Within DFT-PBE, a neutral F interstitial in InAl5As6 in P-3m1 (36-atom cell) is found to have a density of states N(E) averaged over approximately EF ± 0.4 eV of 0.225 states/eV per atom.
Within DFT-PBEsol, Te_Sb (site 3 of 4) in Ga1 In3 Sb4 in P3m1, #156 (25% Te) is found to have a cell length a of 4.656 angstrom, a length of lattice vector c of 14.47 angstrom, an average nearest-neighbor distance at the 4-coordinate dopant site of 2.777 angstrom and a ΔV/V (per-atom volumes) of 2.543 %.
Within PBE+D3, the (11-20) surface of Al2AsBi in P3m1 (12.8 Å film) is found to have an electron affinity χ of 3.77 eV.
Within DFT (LDA), the (010) surface of Ta2O5 in Pmmn (19.5 Å film) is found to have an ionization energy of 5.79 eV.
Neutral Vac_Zr (next to 6 C) in C1 N1 Zr2 in P-3m1, #164 (36-atom cell) was studied in DFT (LDA), where its density of states N(E) averaged over approximately EF ± 0.4 eV equals 0.301 states/eV per atom.
Within DFT-PBEsol, C_B in B1 Pd3 in Pnma, #62 (12.5% C) is found to have a cell length a of 5.437 angstrom, a length of lattice vector b of 7.558 angstrom, a length of lattice vector c of 4.831 angstrom, an average nearest-neighbor distance at the 6-coordinate dopant site of 2.128 angstrom and a ΔV/V (per-atom volumes) of -0.029 %.
Al1 In1 S3 in R32, #155 was studied in MACE-MPA-0 (machine-learned potential), where its shear modulus (VRH average) equals 29.83 GPa, its VRH Young's modulus equals 79.89 GPa, its C11 equals 129.9 GPa, its C12 equals 70.62 GPa, its C13 equals 52.63 GPa and its C33 equals 133.9 GPa.
Nb1 P1 (110) in I41md, #109 (8.2 Å film) was studied in DFT-PBE, where its electron affinity χ equals 3.78 eV.
Neutral Vac_As (next to 2 Al and 2 Ga) in Al2 As3 Ga1 in Imm2, #44 (30-atom cell, from the pure elements) was studied in PET-OMat-S (machine-learned potential), where its E_f equals 3.38 eV.
Within DFT-PBE, rutile SnO2 (001) (8.1 Å film) is found to have a surface energy σ of 1.83 J m-2.
Within DFT-PBEsol, Sr2HfTiO6 in I4/m is found to have a directionally averaged hole effective mass (harmonic mean) of 2.031 m_0, a shear modulus (VRH average) of 86.37 GPa, a VRH Young's modulus of 222.1 GPa, a C11 of 286.9 GPa and a C12 of 96.80 GPa.
C substituting for N (site 5 of 8) in SiGe5N8 in Pm (1 in 16) was studied in DFT-PBE, where its cell length a equals 8.020 angstrom, its length of lattice vector b equals 3.090 angstrom, its length of lattice vector c equals 8.078 angstrom, its average nearest-neighbor distance at the 3-coordinate dopant site equals 1.898 angstrom and its ΔV/V (per-atom volumes) equals 1.091 %.
As1 Ga2 In1 P2 (010) in Cm, #8 (6.0 Å film) was studied in DFT (r2SCAN), where its computed band gap Eg equals 0.75 eV.
A film, in (101) orientation, of Hf2 Si1 (about 10 Å thick) was studied in DFT (r2SCAN), where its work function equals 3.40 eV.
Within SevenNet-0+D3(BJ) (machine-learned potential), Al1 I6 In1 O18 in P3, #143 is found to have a mean atomic volume of 15.0 Å3/atom.
Within PBE+D3(BJ), InGaSe2 in Cm is found to have a computed band gap Eg of 0.47 eV.
Within PET-OMAD-S (machine-learned potential), Sc1 Si2 V1 in Pmn21, #31 is found to have a mean atomic volume of 15.0 Å3/atom.
Ge1 Si1 Ti1 in Imm2, #44 was studied in DFT (r2SCAN), where its density of states N(E) averaged over approximately EF ± 0.2 eV equals 0.478 states/eV per atom and its mean Fermi velocity ⟨vF⟩ equals 6.256 10⁵ m/s.
A sheet of ZrCl2 was studied in HSE06@PBE, where its ionization energy equals 4.01 eV.
Within DFT-PBE, chalcopyrite MgSiN2 (remark: doubtful: it includes the strain energy of another functional's geometry) is found to have a ΔHf of -1.15 eV atom⁻¹.
Al1 C1 Nb1 Ti1 in P63mc, #186 was studied in PET-MAD-S 1.6 (machine-learned potential), where its shear modulus (VRH average) equals 117.5 GPa, its VRH Young's modulus equals 281.3 GPa, its C11 equals 309.5 GPa, its C12 equals 66.96 GPa, its C13 equals 97.79 GPa and its C33 equals 251.4 GPa.
Within DFT-PBEsol, the (001) surface of Ni3Sn4 in C2/m (15.0 Å film) is found to have a density of states N(E) averaged over approximately EF ± 0.2 eV of 0.563 states/eV per atom.
Within MACE-MPA-0+D3(BJ) (machine-learned potential), O3 Sn1 Zn1 (001) in C2/m, #12 (12.0 Å film) is found to have a surface energy σ of 0.88 J m-2.
Within DFT (LDA), the (001) surface of Na4SnS4 in P-421c (3.5 Å film) is found to have an electron affinity χ of 3.71 eV.
Al2 Ga3 In5 Sb10 in Pm, #6 was studied in PET-OMAD-S (machine-learned potential), where its longitudinal acoustic velocity (polycrystalline average) equals 3.715 km s⁻¹, its transverse wave speed cT in a polycrystalline solid equals 2.056 km s⁻¹ and its ΘD (elastic) equals 215.7 K.
Mo1 N2 Ti1 (11-20) in P63/mmc, #194 (4.3 Å film) was studied in DFT (r2SCAN), where its work function equals 3.65 eV.
Within PBE+D3(BJ), a sheet of BiTaSe4 in Cm (1 layer) is found to have a work function of 5.34 eV.
Ca1 Cd3 (111) in Pm-3m, #221 (7.9 Å film) was studied in DFT (r2SCAN) (remark: doubtful: it includes the strain energy of another functional's geometry), where its surface energy σ equals 0.55 J m-2.
Within SevenNet-0 (machine-learned potential), Li2 Te4 Zn3 in P-43m, #215 is found to have a mean atomic volume of 27.5 Å3/atom.
Within DFT (r2SCAN), neutral Vac_N in Hf1 Mo1 N2 in P-6m2, #187 (36-atom cell) is found to have a density of states N(E) averaged over approximately EF ± 0.4 eV of 0.417 states/eV per atom.
Within DFT-PBE, a (010) film of TiPtSi2 (about 13 Å thick (on the ordered crystal's own axes), with Ni for the outermost Pt) is found to have a density of states N(E) averaged over approximately EF ± 0.2 eV of 0.576 states/eV per atom.
Within non-SCC DFTB (tight binding), the (10-10) surface of SiC in P63/mmc (7.5 Å film) is found to have a surface energy σ of 1.45 J m-2. In the lab, SiC (hexagonal, P63mc) shows a mean surface energy of 3 J/m².